Simulation summary

| Compound | Symmetry | System | Functional | Remark | Result |
|---|---|---|---|---|---|
| reaction Ni(Me-amd)* → Ni* + Me-amd* on Al-terminated NiAl(100) | - | Me-amd: N,N'-dimethylacetamidinate | rev-vdW-DF2 | an earlier saddle may be higher | d(Ni–C) at the transition state for the bond being cleaved 2.56 Å; abs(ν_imag) at the TS, rigid slab 72 cm-1; net Bader charge of the adsorbate at the transition state -3.10 e; zero-point vibrational energy correction to the forward reaction barrier -0.04 eV |
| HfO2:Ba (Pca2₁, 6.25% cation-site substitution, 3.12% of O sites vacant for charge balance) | - | ε_biax = -2%, (111) film, one Hf30Ba2O62 SQS, monodomain, axes: 1 long, 3 along P (P = 0 in fluorite) | DFT (LDA) | not checked against measurements | elastic constant C44 94 GPa; elastic constant C55 94 GPa; elastic constant C66 121 GPa |
| OsAl | Pm-3m | dissolved Ni, rich limits set by the pure elements or spontaneous vacancies, ignoring other compounds | DFT-r2SCAN | this method missed its lab check; this route is in doubt | activation energy for Os-vacancy-mediated diffusion at equilibrium under Os-rich conditions, referenced to the most stable site 4.33 eV; equilibrium activation energy Q for diffusion via Al vacancies in the Os-rich limit, measured from its lowest-energy site 7.29 eV; equilibrium activation energy Q for diffusion via Os vacancies in the Al-rich limit, measured from its lowest-energy site 3.45 eV; activation energy for Al-vacancy-mediated diffusion at equilibrium under Al-rich conditions, referenced to the most stable site 9.94 eV |
| Al3As4In | P-43m | B-on-As substitution (BAs), ordered phase of the alloy, optimal growth conditions for incorporation, chemical potentials of -0.11 eV (B) and -0.78 eV (As) relative to their elemental references | r²SCAN with HSE06 band edges | not converged with the cell's size; not checked against measurements | formation energy (charge -1, Fermi level at VBM) 3.66 eV |
| hydroxylated rutile SnO2(110) with 4.7 terminal and 4.7 bridging OH per nm² | - | C atom (in C2H8NOSn; bonded to 3 H and N; one of 2 alike) of the adsorbed product of the step (O)2Sn(NMe2)2* + H2O → (O)2Sn(NMe2)(OH)* + HNMe2 (earlier: Sn(NMe2)4 binds at O-H and loses NMe2 as HNMe2, then the grafted group loses NMe2 as HNMe2 to another O-H), adsorbed at a surface density of 0.78 × 10¹⁴ per cm² | PBEsol ΔSCF on r²SCAN+rVV10 geometries | not checked against measurements; one NMe2 had taken a further hydrogen beforehand, which the equation doesn't show; the product may have lower forms | C 1s XPS peak shift in binding energy, referenced to the C site bonded to 3 H and N in the gas-phase TDMASn precursor 0.22 eV |
| CF2 adsorbate on monoclinic ZrO2(001) bearing 7.5 bridging F per nm² from fluorination | - | coverage 0.93 × 10¹⁴ cm⁻², molecular state | r²SCAN+rVV10 | - | min. d(F–Zr), adsorbate F to surface Zr 2.36 Å; min. d(C–Zr), adsorbate C to surface Zr 2.24 Å; min. d(C–O), adsorbate C to surface O 1.38 Å; largest change in d(C–F) from the free to the adsorbed molecule 0.182 Å |
| a single Pd adatom at a close-packed step of V(110) | - | - | r²SCAN+rVV10 | - | energy change on moving from the terrace to the foot of the step -0.387 eV |
| NiSi (MnP-type) (101) twin GB with O interstitials | - | solute coverage 0.99 atoms/nm² | DFT-r2SCAN | a lower structure may exist | normal expansion relative to the clean grain boundary 0.09 Å |
| initially clean β-Si3N4(10-10) with 4.5 N/nm² replaced by Br (3 Br per N) | - | surface area of 1.32 nm² per cell | rev-vdW-DF2//r²SCAN+rVV10 | a rebuilt layer, which a real surface needn't reach | ΔE_vac vs. the unmodified surface (referenced to the potential deep in the slab) -0.12 eV |
| monoclinic HfO2 | P21/c | C on O's site next to Si on Hf's site, charge -1, spin 1/2, on the O site with 4 Hf at a mean 2.20 Å, about C1 symmetry, nucleus: Hf with 6 O at 2.05 to 2.30 Å and 1 C at 2.51 Å, 2.51 Å from the atom with the most spin | DD-PBE0 on HSE06 geometries | this charge is never the stable one; the isotropic part lacks core polarization | isotropic hyperfine coupling constant of ¹⁷⁷Hf 21.5 MHz; ¹⁷⁷Hf dipolar HFC A_dip (A∥ = A_iso + 2A_dip) 2.76 MHz |
| gaseous ScCl2(NMe2) | - | name: dichloro(dimethylamido)scandium | ωB97M-V//ωB97X-D3(BJ) | - | Sc-centred 3d character of the orbital holding the additional electron in the structurally relaxed anion 57 %; Sc-centred 4s character of the orbital holding the additional electron in the structurally relaxed anion 28 %; weight of the relaxed anion's excess-electron orbital outside the span of the occupied free-atom shells 14 %; RMS radius of the excess-electron orbital in the relaxed anion 1.8 Å |
| MoBr4 + CH3OH → Mo(CH3O)Br3 + HBr (gas-phase protonolysis) | - | - | r²SCAN-D4//ωB97X-D3(BJ) | the same calculation in ωB97M-V missed its lab check on transition metals' reaction enthalpies | enthalpy change from reactants to products at 298 K 20.1 kJ mol⁻¹ |
| CH2OH adsorbed on Si-terminated ZrSi2(021) (axes c < a < b) | - | - | rev-vdW-DF2 | this method missed its lab check | formation energy relative to CH4(g), H2O(g) and H2(g) 0.30 eV |
| gaseous [LiF]2 | - | name: lithium fluoride dimer | binary-encounter-Bethe (BEB) theory on G0W0 levels//ωB97X-D3(BJ) | not checked against measurements | electron energy at which the ionization cross section peaks 100 eV |
| Y/Nb co-doped orthorhombic Pbcn HfO2 with 6.25% Y and 6.25% Nb on the cation sites | - | lattice-matched to the polar phase's (001) plane under 0% biaxial strain, own minimum-energy orientation, cation disorder from a single Hf28Y2Nb2O64 SQS | r²SCAN+rVV10 | - | effective coordination number (ECN) of Y 5.9; average bond length of Y 2.236 Å; effective coordination number (ECN) of Hf 5.8; average bond length of Hf 2.090 Å; effective coordination number (ECN) of Nb 5.5; average bond length of Nb 1.990 Å |
| Al2O3 layer on the 4H-SiC(0001) surface | - | O atom (bonded to 3 Al at 1.76 to 1.94 Å; 5.4 Å from the defect's centre; 2.9 Å into the amorphous Al2O3 from the interface at the Si face (0001) of 4H-SiC) at interstitial H (charge +1; 4.0 Å into the amorphous Al2O3 from the interface at the Si face (0001) of 4H-SiC) in a stack | PBEsol ΔSCF on HSE06 geometries | atoms' shifts narrowly missed their lab check; one small model of the interface | ΔBE(O 1s) vs. the interior mean of defect-free amorphous Al2O3 -0.37 eV; ΔE_init(O 1s) relative to the mean binding energy inside defect-free a-Al2O3 -0.13 eV; final-state relaxation component of the oxygen 1s photoemission shift from the average line inside the amorphous Al2O3 before the defect is introduced -0.24 eV |
| Ni | Fm-3m | under (110)[001] shear, all other stress components relaxed | DFT-PBEsol | past the first instability in PBEsol | τ_true(γ = 32.4%) 30.6 GPa; τ_true(γ = 33.2%) 29.9 GPa; τ_true(γ = 35%) 26.7 GPa |
| perovskite SrZrO3 with 1 Mg for Sr in 8 formula units | - | stress-free, space group Pm, pseudocubic axes a ≤ b ≤ c | PBEsol on r²SCAN+rVV10 geometries | not checked against measurements | average BEC of Sr along a 2.47 e; site-averaged b-axis Born effective charge of strontium 2.46 e; mean Z*cc(Sr) 2.50 e; average BEC of Mg along a 2.23 e; site-averaged b-axis Born effective charge of magnesium 2.17 e; mean Z*cc(Mg) 1.97 e |
| AlN | - | N-Ga pair (N_i–Ga_Al), charge +1, spin 1, about Cs symmetry, nucleus: Al with 4 N at 1.86 to 1.90 Å, 5.28 Å from the atom with the most spin, mean of 2 alike | r²SCAN on HSE06 geometries | - | e²qQ/h of ²⁷Al -2.61 MHz; integrated spin magnetization in the atom's Voronoi volume 0.004 electrons |
| Al(N(CH3)2)3(ad) + RuCl4(ad) → Al(N(CH3)2)3Cl(ad) + RuCl3(ad) on RuAl(110) (Al/Ru-terminated) | - | - | rev-vdW-DF2 | further bonds break past the saddle | d(Ru–Cl) at the transition state for the bond being cleaved 3.56 Å; TS Al···Cl distance (bond formation) 2.58 Å; abs(ν_imag) at the TS, rigid slab 56 cm-1; net Bader charge of the adsorbate at the transition state -1.92 e; zero-point vibrational energy correction to the forward reaction barrier 0.03 eV |
| HCHO adsorbed on Al/Cu-terminated η2-CuAl(001) (axes b < c < a) | - | - | RPBE//rev-vdW-DF2 | the same calculation in rev-vdW-DF2 missed its lab check on binding energies | harmonic free energy of adsorption at 10 Pa and 200 °C -0.31 eV; harmonic free energy of adsorption at 10 Pa and 300 °C -0.06 eV; harmonic free energy of adsorption at 10 Pa and 400 °C 0.19 eV |
| a shorted capacitor of polar (Pca21) Hf0.5Zr0.5O2 (001) between Mo(110) electrodes | - | 8 cation planes thick, ordered alloy, bcc Mo strained to fit the film, abrupt single-domain model, polarization counted from cubic fluorite, polarized from bottom to top, with one added H atom between cation planes 5 and 6 from the bottom, one per 79 Å², neutral cell, planes counted from the interface that the polarization points away from | r²SCAN+rVV10 | not checked against measurements | cation ⟨q_Bader⟩ in cation layer 7 2.66 e; cation ⟨q_Bader⟩ in cation layer 8 2.23 e |
| α-Al2O3 | - | Ge-Ca pair (GeAl–CaAl), charge +1, spin 1/2, about C1 symmetry, nucleus: Al with 6 O at 1.84 to 1.98 Å, 1.87 Å from the atom with the most spin | r²SCAN on HSE06 geometries | - | e²qQ/h of ²⁷Al -1.17 MHz; integrated spin magnetization in the atom's Voronoi volume -0.004 electrons |
| Al8SbAs7 | F-43m | interstitial Pd, an ordered alloy | DFT-HSE06 | a lower state may be missing; less sure for a partly filled d or f shell; this method missed its lab check | transition level ε(+1/0) measured from the VBM 0.14 eV; transition level ε(+1/0) measured down from the CBM 1.52 eV |
| diamond-cubic Ge | Fd-3m | As on Ge's site next to P on Ge's site, net spin 0 μB at charge +2 and 1 μB at charge +1 | DFT-HSE06 | the pair isn't bound at some charges | configuration-coordinate difference ΔQ between the q = +2 and q = +1 equilibrium geometries 3.11 amu^½ Å; maximum ionic displacement between the +2 and +1 charge states 0.21 Å |
| α-cristobalite SiO2(101) surface with 4.9 single silanol groups/nm² | - | reaction O-H* + SnMe4 → O-SnMe3* + CH4 (first ligand exchange), in-plane supercell area of 1.63 nm² | rev-vdW-DF2//r²SCAN+rVV10 | not checked against measurements | E_ads before reaction (negative = bound) -0.43 eV; E(separated products) − E(separated reactants) -1.23 eV; ΔE (separated reactants → adsorbed products, before desorption) -1.36 eV; desorption energy E_des of the gaseous product 0.13 eV |
| surface reaction CH3OH* → CH2OH* + H* on the (110) face of molybdenum with 1.1 preadsorbed C6H5CH3 per nm² | - | in-plane cell area 1.75 nm² | harmonic transition-state theory on RPBE//rev-vdW-DF2 | any barrier to entering the layer is left out | log10 of the reactive uptake coefficient at 300 °C, excluding site blocking by the layer -10.2 |
| gaseous AsOF2 | - | name: difluorooxoarsenic | G0W0@ωB97X-D3(BJ)//ωB97X-D3(BJ) | not checked against measurements | binding energy of occupied level 1, counted from the highest, with levels of like energy grouped 12.3 eV; binding energy of occupied level 2, counted from the highest, with levels of like energy grouped 12.6 eV; binding energy of occupied level 3, counted from the highest, with levels of like energy grouped 12.9 eV; binding energy of occupied level 4, counted from the highest, with levels of like energy grouped 13.4 eV; binding energy of occupied level 5, counted from the highest, with levels of like energy grouped 14.0 eV; binding energy of occupied level 6, counted from the highest, with levels of like energy grouped 15.2 eV |
| F at the Cu(111)/3C-SiC(111) coincidence interface with Si-terminated SiC | - | one solute atom per 0.72 nm², with SiC strained -1.4% and -1.4% to fit a 13:9 surface-cell match at 13.9° rotation | RPBE | the same calculation in r2SCAN missed its lab check; an idealized interface, with no sites tried inside the SiC; the conductor would break within itself first; includes a transfer of charge that parted faces wouldn't have | effect of solute on work of separation, per solute atom, Rice-Wang (positive = cohesion-enhancing, negative = embrittling), SiC-side fracture surface carrying the solute -2.55 eV |
| gaseous Co(CO)(NO)(CNMe) | - | name: carbonyl(methyl isocyanide)(nitrosyl)cobalt | PBE0-D3(BJ)//ωB97X-D3(BJ) | not checked against measurements | EA_v 0.53 eV |
| H_i defect in amorphous In-Si oxide, cation ratio In:Si = 14:1 | - | structure 4, 152 atoms per cell, EF = EC, μ = ½E(H2) | DFT-r2SCAN | a learned potential made the glass; not checked against measurements | E_form (q = +1, most stable site) -1.43 eV; formation energy at the energetically preferred site for net charge -1, taking only the hydride form for the -1 state 1.68 eV |
| amorphous multicomponent oxide with In, Ga and Zn cations in a mole ratio of 10:1:1 | - | Ga atom (bonded to 4 O; 2.31 Å from the defect) at interstitial H (charge -1; as H on metal; nearest metals In at 1.9 Å, In at 2.1 Å, Ga at 2.3 Å, Ga at 2.6 Å and In at 2.8 Å) | LAK on r²SCAN geometries | such values missed their lab check; a learned potential made the glass; usually not the lowest form at this charge | ⁷¹Ga quadrupolar coupling constant C_Q 14.7 MHz |